Calculations on the BaPdSn₃ (100) surface (I4mm, tetragonal) (d_slab = 9.8 Å) with r²SCAN+SOC (remark: doubtful) yield a density of states within about 0.2 eV of the Fermi level of 0.419 states/eV per atom. With HSEsol, we obtain for the Cs₄TeHI (100) surface (I4mm, tetragonal) (d_slab = 14.1 Å) a calculated smallest direct gap of 1.797 eV. Calculations on SrCa₂Zn₂Si₂ (R-3m, rhombohedral) with r2SCAN yield a volume of 26 Å³ per atom. Calculations on a substitutional Ta impurity at the Zr site (TaZr) (next to 6 Te) in Zr₃Se₂Te₄ (P-3m1, trigonal) (1 out of 12) with r²SCAN+D3(BJ) yield a substitution energy of 2.0 eV. Calculations on a substitutional Si impurity at the Ga site (SiGa) in CrGaF₄ (C2/c, monoclinic) (1 out of 6) with r2SCAN yield a net spin moment of the cell of 19 μB and a largest spin moment on one atom of 3.230 μB. Calculations on the MgNiP (100) surface (P4/nmm, tetragonal) (d_slab = 11.3 Å) with HSE06 yield a calculated band gap of 0.0 eV. In experiments on NdN (Fm-3m), the saturation moment per atom is 1.55 μB (NaCl type, 0 K). Calculations on B1 neodymium mononitride with LDA yield a magnetic moment of 1.5 μB per atom. Calculations on the (010) surface of Zr2Ti3N5 (Immm) (8.8 Å film) with PBEsol yield a surface energy of 1.5 J/m². With r²SCAN+D3(BJ)-ATM+SOC, we obtain for the WRh₅ (10-10) surface (P-62m, hexagonal) (d_slab = 8.1 Å) a density of states within about 0.2 eV of the Fermi level of 1.382 states/eV per atom. Calculations on Mg₂Pd₉In (P4/mmm, tetragonal) with r2SCAN yield a lattice constant a of 3.978 Å and a lattice constant c of 11.73 Å. Calculations on a substitutional Ga impurity at the Ni site (GaNi) in nickel(II) dicyanamide (NiC₄N₆) (P4₂/mnm, tetragonal) (1 out of 4) with PBEsol+SOC yield a net spin moment of the cell of 4.995 μB, a largest spin moment on one atom of 1.477 μB and a largest orbital moment on one atom, in size of 0.129 μB. With PBEsol, we obtain for Cs₂KI₃ (P-3m1, trigonal) a bulk modulus of 11 GPa.